Calculated properties

Rh self-diffusion in bulk Rh was studied in RPBE (remark: the same calculation in r2SCAN missed its lab check), where its migration barrier of the Rh vacancy equals 1.74 eV and its migration barrier of the Rh self-interstitial equals 0.19 eV.